First-principles data

At the ωB97X-D3(BJ) level, the transition state of the gas-phase protolysis Rh(EtCp)(CO)2 + CH3CH2OH → Rh(CH3CH2O)(CO)2 + EtCpH (singlet path; EtCpH: 1-ethylcyclopentadiene) shows an absolute frequency of the imaginary mode of 849 cm^-1 and a total Hirshfeld charge of the reactant 1 fragment of 0.12 e. At the ωB97X-D3(BJ) level, the transition state of the gas-phase ligand exchange Ir(Me-amd)(CO)2 + SiH3N(CH3)2 → Ir(N(CH3)2)(CO)2 + SiH3N(C(CH3)(NCH3))(CH3) (singlet path, step 2 of 2; Me-amd: N,N'-dimethylacetamidinate) shows an absolute frequency of the imaginary mode of 56 cm^-1 and a total Hirshfeld charge of the reactant 1 fragment of 0.13 e. According to ωB97X-D3(BJ), the transition state of the gas-phase silylation MoO2(acac)2 + SiH2Cl2 → MoO2(SiHCl2)(acac) + Hacac (singlet path; Hacac: acetylacetone (enol), acac: acetylacetonate) has an absolute frequency of the imaginary mode of 126 cm^-1, an additional inter-reactant Mo–Cl bond distance of 3.02 angstrom, a MBO of the extra Mo–Cl bond between the two reactants of 0.30 and a total Hirshfeld charge of the reactant 1 fragment of 0.36 e. At the ωB97X-D3(BJ) level, the transition state for the gas-phase protolysis reaction InH₂Cl + H₂ → InH₃ + HCl (via the spin-singlet route) shows an absolute frequency of the imaginary mode of 984 cm^-1, an additional inter-reactant In–H bond distance of 2.13 angstrom, a MBO of the extra In–H bond between the two reactants of 0.13 and a total Hirshfeld charge of the reactant 1 fragment of 0.04 e. According to ωB97X-D3(BJ), the transition state for gas-phase addition of H₂S to MoOCl₄ to form Mo(OH)(SH)Cl₄ (via the spin-singlet route) has an absolute frequency of the imaginary mode of 1052 cm^-1 and a total Hirshfeld charge of the reactant 1 fragment of -0.02 e. According to ωB97X-D3(BJ), the transition state for the gas-phase protolysis reaction MoF₅ + CH₃OH → Mo(CH₃O)F₄ + HF (on the doublet surface) has an absolute frequency of the imaginary mode of 641 cm^-1, a total Hirshfeld charge of the reactant 1 fragment of -0.11 e and an excess of spin-up over spin-down electrons on the first reactant's atoms of 0.98. According to ωB97X-D3(BJ), the transition state of the gas-phase protolysis Rh(Me-amd)(CO)2 + PH3 → Rh(PH2)(CO)2 + HMe-amd (singlet path; HMe-amd: N,N'-dimethylacetamidine, Me-amd: N,N'-dimethylacetamidinate) has an absolute frequency of the imaginary mode of 832 cm^-1 and a total Hirshfeld charge of the reactant 1 fragment of -0.10 e. At the ωB97X-D3(BJ) level, the TS for gas-phase activation of CH₄ by Ir(CH₂CHCH₂)(CO)₂ via oxidative addition to form IrH(CH₂CHCH₂)(CH₃)(CO)₂ (via the spin-singlet route) shows an absolute frequency of the imaginary mode of 921 cm^-1 and a total Hirshfeld charge of the reactant 1 fragment of -0.01 e. At the ωB97X-D3(BJ) level, the transition state for the gas-phase protolysis reaction RuF₅ + HCl → RuClF₄ + HF (quartet spin surface) shows an absolute frequency of the imaginary mode of 771 cm^-1, a total Hirshfeld charge of the reactant 1 fragment of -0.12 e and an excess of spin-up over spin-down electrons on the first reactant's atoms of 2.98. At the B3LYP-D4/C-PCM level, the second transition state in the aqueous cleavage of the In-O bond of In(OH)2(H2O)-OSn(OH)3 (a cluster model of an oxide of In, Ga, Zn or Sn, such as IGZO or ITO) by H3PO4 (3 further explicit waters, etchant at 1 mol/L, a path on which the metal first binds the new group; at this point: In-O breaks) shows an imaginary-mode frequency νi (magnitude) of 73 cm^-1. At the ωB97X-D3(BJ) level, the transition state of the gas-phase protolysis SiH3F + H2 → SiH4 + HF (singlet path) shows an absolute frequency of the imaginary mode of 1151 cm^-1, an additional inter-reactant Si–H bond distance of 1.80 angstrom, a MBO of the extra Si–H bond between the two reactants of 0.20 and a total Hirshfeld charge of the reactant 1 fragment of -0.09 e. At the ωB97X-D3(BJ) level, the transition state of the gas-phase abstraction Ti(CH3CH(CH3)O)4 + OH → Ti(CH3CH(CH2)O)(CH3CH(CH3)O)3 + H2O (on the doublet surface) shows an absolute frequency of the imaginary mode of 1083 cm^-1, a total Hirshfeld charge of the reactant 1 fragment of 0.14 e and an excess of spin-up over spin-down electrons on the first reactant's atoms of 0.40. At the ωB97X-D3(BJ) level, the transition state of the gas-phase addition RuOF4 + HBr → Ru(OH)BrF4 (triplet path) (remark: spin-contaminated) shows an absolute frequency of the imaginary mode of 987 cm^-1, a total Hirshfeld charge of the reactant 1 fragment of -0.14 e and an excess of spin-up over spin-down electrons on the first reactant's atoms of 2.00. At the ωB97X-D3(BJ) level, the transition state for the gas-phase protolysis reaction B(CH₃)₃ + CH₃OH → B(CH₃)₂(OCH₃) + CH₄ (via the spin-singlet route) shows an absolute frequency of the imaginary mode of 1374 cm^-1, an additional inter-reactant B–H bond distance of 1.44 angstrom, a MBO of the extra B–H bond between the two reactants of 0.17 and a total Hirshfeld charge of the reactant 1 fragment of -0.08 e. At the ωB97X-D3(BJ) level, the transition state of the gas-phase ligand exchange Rh(acac)(cod) + BCl3 → Rh(cod)Cl + BCl2OC(CH3)(CHC(CH3)(O)) (singlet path, step 2 of 2; acac: acetylacetonate, cod: 1,5-cyclooctadiene) shows an absolute frequency of the imaginary mode of 77 cm^-1 and a total Hirshfeld charge of the reactant 1 fragment of 0.30 e. According to ωB97X-D3(BJ), the transition state of the gas-phase ligand exchange Ir(acac)(CO)2 + TiCl4 → IrCl(CO)2 + Ti(acac)Cl3 (singlet path, step 2 of 2; acac: acetylacetonate) has an absolute frequency of the imaginary mode of 80 cm^-1, an additional inter-reactant Ir–Cl bond distance of 2.68 angstrom, a MBO of the extra Ir–Cl bond between the two reactants of 0.26 and a total Hirshfeld charge of the reactant 1 fragment of 0.23 e.